First-principles data

compound; symmetry; theory; formation enthalpy [eV per atom]
PbHfSr2O6; I4/m; r2SCAN meta-GGA; -2.77
Ga4Al3N3As4; R3m; PET-MAD-S 1.6 (machine-learned potential); -0.35